Simulation summary

* HfZr2O6 in Immm, at 4 GPa: DFT (PBEsol) unit-cell edge length a 3.554 Å, lattice parameter b 5.027 Å, c-axis lattice parameter 10.66 Å, volumetric mass density 7.966 g/cm³, avg. NN distance rNN 2.169 Å, minimum distance from O to its nearest neighbors 2.164 Å
* Cu2InSb in P4/mmm: DFT (PBEsol) average Fermi velocity 9.814 10⁵ m/s